Relaxed structures from a DFT study of a Ga vacancy near the interface of SiO2 on the polar faces of GaN

They can include metastable forms and reference structures, such as a clean host or a free molecule. Learned potentials proposed many of the starting structures, and made any amorphous part.

A periodic cell (Ga157H12N150O146Si66, charge +1), relaxed in HSE06:
531
Lattice="11.0371 11.4701 0 -11.9201 11.4701 0 0.483 -0.349 25.1699" pbc="T T T"
N -3.053 7.215 0.501
N 2.274 8.842 0.482
N -9.195 8.864 0.451
N -3.483 18.686 0.524
N -6.911 11.138 0.627
N 4.56 11.103 0.648
N -2.134 4.187 0.705
N 0.075 6.487 0.737
N -6.099 8.021 0.697
N 5.382 8.013 0.739
N -2.564 15.668 0.729
N 5.767 16.352 0.745
N 2.753 17.208 0.719
N -0.343 17.96 0.732
N 3.184 5.76 0.779
N -5.705 16.375 0.793
N -1.228 21.045 0.838
N -1.189 1.199 0.918
N 0.992 3.492 0.897
N -0.787 9.569 0.86
N -3.785 10.362 0.858
N 7.697 10.356 0.867
N -10.051 11.949 0.868
N 1.42 11.917 0.883
N -1.634 12.669 0.932
N -4.752 13.415 0.923
N 6.718 13.392 0.91
N 0.54 14.937 0.869
N -7.848 14.226 1.013
N 3.634 14.187 0.983
Ga -3.507 5.439 1.248
Ga -7.43 9.367 1.226
Ga 1.821 7.067 1.301
Ga -1.27 7.74 1.251
Ga -4.315 8.557 1.32
Ga 7.181 8.552 1.342
Ga 4.036 9.341 1.264
Ga -10.469 10.105 1.325
Ga -3.931 16.92 1.286
Ga 1.419 18.545 1.27
Ga -1.684 19.216 1.264
Ga -0.401 4.747 1.367
Ga 4.959 6.215 1.431
Ga 1.014 10.077 1.359
Ga -5.186 11.599 1.398
Ga 6.288 11.58 1.405
Ga -8.226 12.379 1.372
Ga 3.248 12.35 1.377
Ga 8.499 13.901 1.433
Ga 2.295 15.471 1.442
Ga -0.817 16.219 1.376
Ga 4.523 17.68 1.371
Ga 0.538 1.717 1.508
Ga 2.735 4.032 1.507
Ga -2.052 10.896 1.502
Ga 9.434 10.897 1.498
Ga 0.098 13.172 1.519
Ga -2.968 13.915 1.455
Ga 5.403 14.657 1.527
Ga -6.068 14.673 1.552
N -3.473 5.495 3.238
N -1.293 7.774 3.245
N -7.417 9.342 3.226
N -0.395 4.721 3.331
N 1.783 7.026 3.319
N -4.334 8.549 3.271
N 7.174 8.539 3.295
N 4.035 9.286 3.289
N 1.018 10.025 3.342
N -0.794 16.194 3.334
N -3.891 16.977 3.279
N 4.507 17.737 3.311
N 1.434 18.53 3.254
N -1.685 19.254 3.254
N 0.56 21.562 3.288
N 0.559 1.703 3.431
N 4.92 6.27 3.389
N -2.082 10.839 3.428
N 9.399 10.854 3.423
N -5.192 11.606 3.357
N 6.274 11.576 3.364
N 3.208 12.347 3.355
N -8.266 12.4 3.357
N 0.126 13.128 3.442
N -2.989 13.911 3.408
N 8.467 13.898 3.384
N 5.389 14.656 3.44
N 2.297 15.448 3.376
N 2.738 4.044 3.453
N -6.079 14.68 3.466
Ga -2.176 4.231 3.945
Ga -3.045 7.258 3.92
Ga -6.106 8.062 3.918
Ga -9.156 8.831 3.933
Ga -0.769 9.525 3.943
Ga 2.742 17.245 3.949
Ga -0.339 17.997 3.908
Ga -3.423 18.739 3.95
Ga 0.959 3.498 4.002
Ga 3.133 5.85 4.04
Ga -0.005 6.507 3.954
Ga 5.412 8.06 3.956
Ga 2.309 8.736 4.01
Ga -3.873 10.319 3.967
Ga 7.622 10.321 3.979
Ga -6.962 11.103 3.966
Ga 4.51 11.064 3.979
Ga 1.45 11.819 3.985
Ga -10.032 11.869 3.97
Ga -1.655 12.634 4.031
Ga 9.82 12.651 4.02
Ga -4.753 13.383 4.021
Ga 6.709 13.363 4.009
Ga 3.608 14.143 4.007
Ga -7.864 14.188 4.031
Ga 0.535 14.935 4.004
Ga -2.568 15.716 3.973
Ga -5.635 16.484 4.003
Ga 5.824 16.467 3.969
Ga -1.194 21.021 3.95
N 0.948 3.564 5.926
N -2.181 4.236 5.889
N -3.045 7.262 5.874
N -6.091 8.062 5.89
N 5.488 8.074 5.918
N -9.149 8.845 5.894
N -0.731 9.458 5.89
N -3.861 10.321 5.921
N 7.642 10.338 5.933
N 4.515 11.048 5.942
N -6.961 11.129 5.93
N 1.449 11.736 5.938
N -10.046 11.897 5.923
N 6.697 13.374 5.944
N 0.539 14.893 5.934
N -2.566 15.708 5.922
N -5.651 16.503 5.948
N 5.806 16.463 5.914
N 2.757 17.227 5.893
N -0.321 17.983 5.88
N -3.402 18.747 5.911
N -1.177 21.037 5.903
N -1.203 1.185 5.965
N -1.645 12.596 5.976
N -4.771 13.402 5.956
N 3.6 14.134 5.956
N -7.896 14.271 5.979
N 3.108 6.086 6.082
N 2.411 8.508 6.087
Ga -1.228 7.656 6.443
Ga -0.427 4.832 6.451
Ga -2.071 10.771 6.536
Ga 9.42 10.836 6.545
Ga -2.989 13.909 6.538
Ga 8.465 13.916 6.527
Ga 5.381 14.676 6.549
Ga -0.78 16.187 6.531
Ga 1.451 18.517 6.503
Ga -1.638 19.264 6.541
Ga 0.572 1.725 6.557
Ga 2.674 4.109 6.587
Ga -3.491 5.5 6.567
Ga 5.019 6.345 6.622
N 2.12 7.107 6.597
Ga -4.326 8.55 6.558
Ga 7.237 8.564 6.589
Ga -7.39 9.336 6.57
Ga 4.173 9.273 6.627
Ga 0.996 9.954 6.602
Ga -10.473 10.11 6.574
Ga -5.179 11.608 6.566
Ga 6.3 11.589 6.573
Ga 3.19 12.332 6.567
Ga -8.294 12.419 6.557
Ga 0.149 13.089 6.564
Ga -6.08 14.713 6.57
Ga 2.287 15.454 6.555
Ga -3.869 16.985 6.601
Ga 4.507 17.749 6.564
N 2.032 7.079 8.11
N -0.34 4.74 8.398
N -1.205 7.778 8.407
N 8.478 13.932 8.449
N 1.486 18.523 8.43
N 0.609 1.694 8.506
N 2.719 4.044 8.499
N -3.466 5.507 8.525
N -4.286 8.555 8.516
N 7.231 8.568 8.549
N -7.355 9.326 8.542
N -10.459 10.11 8.547
N 1.024 10.064 8.544
N -2.04 10.79 8.479
N 9.446 10.823 8.492
N -5.156 11.609 8.518
N 6.333 11.615 8.526
N -8.278 12.394 8.502
N 3.202 12.361 8.512
N 0.169 13.118 8.515
N -2.995 13.916 8.462
N -6.071 14.709 8.509
N 5.393 14.697 8.494
N 2.271 15.477 8.493
N -0.775 16.179 8.471
N 4.536 17.746 8.524
N -1.644 19.274 8.493
N 5.045 6.295 8.56
N 4.183 9.325 8.576
N -3.871 16.981 8.56
Ga 0.207 6.536 8.849
Ga -1.651 12.627 9
Ga 9.831 12.658 9.001
Ga -0.278 17.987 8.999
Ga -2.111 4.237 9.082
Ga 3.272 5.791 9.12
Ga -2.966 7.277 9.149
Ga 2.386 8.809 9.073
Ga -6.937 11.142 9.116
Ga 4.565 11.153 9.141
Ga -4.754 13.416 9.127
Ga 6.723 13.429 9.123
Ga -7.867 14.213 9.057
Ga 3.601 14.197 9.059
Ga -2.538 15.683 9.127
Ga 1.89 20.274 9.137
Ga 0.967 3.483 9.154
Ga -6.023 8.028 9.194
Ga 5.513 8.04 9.244
Ga -0.733 9.519 9.172
Ga -3.808 10.335 9.152
Ga 7.692 10.356 9.174
Ga -10.013 11.883 9.22
Ga 1.468 11.854 9.223
Ga 0.533 14.917 9.179
Ga 5.808 16.456 9.226
Ga 2.765 17.243 9.171
Ga -3.385 18.755 9.208
Ga -1.163 21.021 9.207
Ga -5.624 16.452 9.257
N 0.277 6.539 10.733
N -1.682 12.645 10.874
N 9.802 12.668 10.873
N -7.926 14.243 10.937
N 3.548 14.23 10.941
N -0.215 17.987 10.862
N -2.105 4.221 11.017
N 3.242 5.795 11.036
N 2.388 8.79 11.013
N -2.952 7.277 11.121
N -9.101 8.808 11.084
N -3.731 10.367 11.095
N 7.754 10.381 11.118
N -6.943 11.158 11.095
N 4.542 11.157 11.115
N -4.791 13.427 11.07
N 6.69 13.437 11.069
N -2.558 15.672 11.062
N 2.786 17.237 11.092
N 0.907 3.449 11.166
N -5.989 8.055 11.209
N 5.503 8.064 11.242
N -0.676 9.478 11.205
N 0.457 14.89 11.198
N 5.78 16.431 11.235
N -3.399 18.745 11.182
N -1.12 20.963 11.244
N -9.986 11.892 11.273
N 1.495 11.87 11.265
N -5.691 16.427 11.256
Ga -0.355 4.869 11.519
Ga -7.344 9.346 11.46
Ga 4.135 9.345 11.456
Ga -1.104 7.591 11.586
Ga -2.991 13.879 11.649
Ga 8.492 13.903 11.636
Ga -0.811 16.309 11.6
Ga 0.441 1.59 11.681
Ga 2.724 4.023 11.744
Ga -3.448 5.46 11.722
Ga 1.909 7.01 11.726
Ga -1.934 10.899 11.654
Ga 9.553 10.922 11.669
Ga -5.116 11.629 11.685
Ga 6.37 11.643 11.702
Ga -8.167 12.529 11.725
Ga 3.31 12.523 11.738
Ga -0.005 13.034 11.686
Ga -6.192 14.591 11.722
Ga 5.28 14.595 11.715
Ga -1.558 19.068 11.67
Ga 2.274 15.469 11.78
Ga -3.886 16.921 11.774
Ga 1.457 18.475 11.774
Ga 4.928 6.274 11.945
Ga -4.197 8.619 11.859
Ga 7.293 8.633 11.898
Ga -10.375 10.044 11.918
Ga 1.109 10.024 11.873
Ga 4.474 17.741 11.946
O -0.822 6.084 12.964
O -1.285 17.508 13.05
H 1.667 6.946 13.234
O -0.954 11.783 13.157
O 10.528 11.825 13.159
O -7.035 13.526 13.191
O 4.432 13.521 13.196
H 2.735 4.013 13.276
H 2.278 15.401 13.309
H 1.229 18.419 13.286
O -5.269 11.306 13.422
O 6.211 11.325 13.439
O -2.959 13.452 13.407
O 8.512 13.482 13.396
O -3.248 5.321 13.505
O 1.554 9.759 13.602
O -3.723 16.776 13.559
O -4.072 8.945 13.65
O 7.416 8.966 13.683
O -9.993 9.786 13.662
O 4.79 6.365 13.764
O 4.349 17.848 13.768
Si -1.829 5.604 14.18
Si -2.083 12.388 14.231
Si 9.392 12.424 14.225
Si -2.302 17.043 14.244
Si -4.4 10.358 14.381
Si 7.085 10.385 14.399
O -2.972 11.117 14.718
O 8.512 11.15 14.72
Si -6.953 13.891 14.8
Si 4.516 13.896 14.802
O -1.27 4.28 14.889
O 3.174 8.064 14.899
Si -9.092 9.489 14.949
Si 2.405 9.482 14.928
O -5.845 15.093 14.872
O 5.623 15.101 14.85
O 2.716 19.541 14.895
O -7.929 10.629 14.982
O 3.561 10.627 14.984
O -1.769 15.709 14.955
Si 3.941 6.659 15.107
Si 3.487 18.138 15.104
O -1.832 6.833 15.23
O 2.822 5.481 15.304
O -8.401 14.389 15.309
O 3.073 14.391 15.328
O 2.376 16.953 15.306
O -2.284 18.285 15.279
O -0.888 1.707 15.432
O -1.318 13.139 15.438
O 1.001 3.496 15.67
O -5.365 10.243 15.69
O 6.125 10.266 15.71
O -6.493 12.662 15.725
O 4.98 12.672 15.734
O 0.546 14.963 15.669
Si -0.57 3.228 15.897
Si 2.506 4.021 15.92
Si -1.018 14.661 15.922
Si 2.05 15.495 15.923
O -4.089 5.836 15.983
Si -6.729 11.074 15.98
Si 4.751 11.084 15.988
O -4.531 17.29 16.033
Si 6.347 15.786 16.133
Si -5.129 15.766 16.164
O 1.508 9.543 16.256
O 1.089 21.013 16.304
Si -2.939 6.934 16.396
Si -3.386 18.395 16.443
O -6.688 6.778 16.512
O 4.802 6.761 16.516
O -3.271 8.508 16.629
O 8.198 8.5 16.668
O -4.007 14.746 16.706
O 7.473 14.767 16.668
O -0.975 9.865 16.861
O -1.415 21.317 16.863
O -6.286 15.896 17.294
O 5.198 15.915 17.27
O -1.127 3.375 17.425
O 2.637 4.114 17.503
Si -2.456 9.632 17.481
Si 0.501 9.574 17.492
Si 9.028 9.63 17.497
O -7.21 10.805 17.498
O 4.263 10.804 17.501
O -1.561 14.794 17.458
O 2.167 15.594 17.508
Si 0.055 21.04 17.515
O -3.37 10.951 17.68
O 8.12 10.954 17.681
Si 5.285 5.919 17.84
O -2.352 6.45 17.822
Si 4.839 17.402 17.828
O -2.79 17.918 17.866
Si -2.65 3.203 18.011
Si -3.087 14.653 18.043
O 0.539 8.154 18.293
O 0.09 19.619 18.314
O -10.566 10.777 18.531
O 0.941 10.773 18.507
O -4.863 6.426 18.65
O 6.616 6.408 18.675
O -3.332 13.27 18.819
O 8.147 13.285 18.783
Si 2.762 4.859 18.91
O 4.077 5.813 18.901
Si 2.319 16.331 18.917
O 3.635 17.282 18.893
Si -3.331 5.963 19.022
O -2.111 9.17 19
O 9.382 9.188 19.019
Si -7.022 11.278 19.034
Si 4.461 11.277 19.036
Si -3.897 11.771 18.992
Si 7.589 11.785 18.982
O -3.116 4.356 19.059
O -3.545 15.813 19.088
Si -3.773 17.419 19.056
O 1.476 5.794 19.203
O -5.482 11.73 19.17
O 6.002 11.731 19.16
O 1.034 17.261 19.234
O -7.909 12.611 19.3
O 3.577 12.611 19.3
Si 0.999 7.29 19.588
Si 0.552 18.758 19.61
O 2.923 3.646 19.942
O 2.497 15.112 19.942
O -7.437 10.03 20.012
O 4.045 10.03 20.016
Si 0.771 11.317 20.031
Si -10.713 11.323 20.055
O 2.267 8.043 20.243
O 1.208 12.862 20.242
O 1.653 1.395 20.266
Si -2.033 10.085 20.341
O -3.305 11.07 20.334
O 8.18 11.097 20.331
Si -8.786 13.56 20.286
Si 2.689 13.554 20.28
O 1.823 19.514 20.255
O -2.866 6.613 20.417
Si 9.443 10.1 20.362
O -0.763 11.071 20.446
O -3.318 18.077 20.45
O 10.716 11.08 20.494
O -0.242 7.122 20.642
O -0.692 18.6 20.663
Si -8.601 9.371 20.944
Si 2.876 9.368 20.942
O 1.699 10.469 21.041
O -9.775 10.473 21.05
Si -1.71 7.352 21.275
Si -2.161 18.83 21.297
O -1.988 8.938 21.463
O -2.453 20.415 21.478
O 3.474 13.636 21.688
O -7.979 13.668 21.68
O -6.594 11.53 22.369
O 4.883 11.498 22.368
O -8.245 8.93 22.475
O 3.225 8.918 22.474
O -1.855 6.753 22.803
Si 4.352 12.933 22.824
Si -7.109 12.97 22.827
O -2.297 18.228 22.823
O -5.772 8.974 23.44
O 1.119 7.632 23.538
O 5.694 8.951 23.463
O 4.463 15.967 23.492
O 0.673 19.128 23.536
O -1.714 2.229 23.626
O -3.147 4.405 23.643
O 4.895 4.492 23.57
O -0.452 4.601 23.556
O 2.305 5.025 23.626
O -5.898 13.735 23.594
O -2.154 13.717 23.647
O 5.553 13.709 23.594
O -0.886 16.081 23.571
O 1.868 16.519 23.565
O -4.529 6.579 23.657
O 6.941 6.563 23.693
O -3.578 15.903 23.683
O 1.102 1.191 23.764
O -3.176 8.65 23.827
O 8.286 8.634 23.846
Si 2.286 8.685 23.793
Ga -5.896 10.715 23.8
Ga 5.571 10.692 23.811
O -4.151 11.236 23.836
O 7.313 11.217 23.844
O 0.661 12.639 23.774
O 3.808 18.393 23.818
Si 1.844 20.178 23.789
Ga 0.739 5.89 23.942
O 4.235 6.92 23.859
Si -2.975 7.065 23.925
O -9.825 10.213 23.889
O 1.639 10.18 23.903
O -1.587 10.659 23.861
O 9.879 10.651 23.854
Ga 0.31 17.377 23.938
Si -1.717 3.767 24.049
O -8.24 12.538 23.979
O 3.233 12.484 23.98
Ga -5.339 15.492 24
Ga 6.129 15.469 23.962
Si -3.419 18.519 23.95
Ga -0.643 0.891 24.109
Si 3.746 5.391 24.149
Si -5.768 7.566 24.098
Si 5.705 7.552 24.136
Ga -1.089 12.372 24.123
Si -2.148 15.253 24.076
Si 3.316 16.861 24.09
Si -3.055 10.177 24.26
Si 8.416 10.164 24.267
Si 1.85 11.727 24.29
Si -9.617 11.762 24.278
H 1.516 3.1 25.045
H -0.341 9.35 25.014
H 1.03 14.526 25.018
H -0.801 20.814 24.993
H -4.3 13.037 25.068
H 7.167 13 25.056
H 4.196 13.846 25.138
H -7.311 13.912 25.167
